Computed values

According to r2SCAN+rVV10, delta-AuSn (space group P63/mmc) has a bulk modulus K of 92 GPa.
According to r2SCAN meta-GGA, CeOs2B2 (space group Fddd) (no spin) has a bulk modulus K of 211 GPa.
According to r2SCAN meta-GGA, Cr2ReOsB2 (space group Fmm2) has a bulk modulus K of 279 GPa.
At the r2SCAN meta-GGA level, BeWO4 (space group I41/a) (ISPIN = 1) shows a bulk modulus K of 250 GPa.
At the DFT (PBE) level, Ni3O5 (space group C2/c) shows a bulk modulus K of 188 GPa.
According to r2SCAN meta-GGA, CsIr2SbAs (space group P4/nmm) has a bulk modulus K of 52 GPa.
According to r2SCAN+rVV10, CaSiN2 (space group I-42d) has a bulk modulus K of 152 GPa.
At the DFT (PBE) level, NdMo2SiN (space group Cmcm) shows a bulk modulus K of 171 GPa.
At the r2SCAN meta-GGA level, KYTe2 (space group R-3m) shows a bulk modulus K of 30 GPa.
According to r2SCAN meta-GGA, PtPb2 (space group I4/mcm) has a bulk modulus K of 83 GPa.
At the r2SCAN+rVV10 level, Rb2Tl2Al3F13 (space group P21/m) shows a bulk modulus K of 31 GPa.
According to r2SCAN+U, Al3CrO6 (space group R-3c) has a bulk modulus K of 251 GPa.
According to r2SCAN meta-GGA, YNiBC (space group P4/nmm) has a bulk modulus K of 169 GPa.
At the r2SCAN meta-GGA level, Gd4Pt3Bi4 (space group P-43m) shows a bulk modulus K of 79 GPa.
At the r2SCAN meta-GGA level, Nb3N2 (space group R-3c) shows a bulk modulus K of 288 GPa.
At the r2SCAN+rVV10 level, RbMn3CrO8 (space group R3m) shows a bulk modulus K of 60 GPa.
At the r2SCAN+U level, FeNbO4 (space group C2/m) shows a bulk modulus K of 177 GPa.
At the r2SCAN meta-GGA level, ScWIr2B2 (space group P-62m) shows a bulk modulus K of 284 GPa.
According to DFT (PBE), HfRe2 (space group P63/mmc) has a bulk modulus K of 261 GPa.
According to r2SCAN meta-GGA, TiNi2Si2 (space group I4/mmm) has a bulk modulus K of 180 GPa.
According to r2SCAN meta-GGA, CsPb2F6 (space group Fm-3m) has a bulk modulus K of 54 GPa.
According to DFT (PBE), ZrCo2B (space group R-3m) has a bulk modulus K of 179 GPa.
According to r2SCAN meta-GGA, Ti3ZnGa2Al4 (space group Cmmm) has a bulk modulus K of 118 GPa.
At the r2SCAN meta-GGA level, NiBe9 (space group R-3m) shows a bulk modulus K of 138 GPa.